First-principles data

1. tetragonal perovskite rubidium tantalate: DFT (r2SCAN) ε<sub>∞</sub> (r2SCAN) 4.79
2. ordered Ga<sub>2</sub>Te<sub>1.75</sub>Se<sub>1.25</sub> (P1): DFT (r2SCAN) ε<sub>∞</sub> (r2SCAN) 9.29
3. CaAs<sub>2</sub>O<sub>6</sub> (P-31m): DFT (r2SCAN) ε<sub>∞</sub> (r2SCAN) 3.35
4. NaTaS<sub>2</sub> (P6<sub>3</sub>/mmc): DFT (r2SCAN) ε<sub>∞</sub> (r2SCAN) 10.10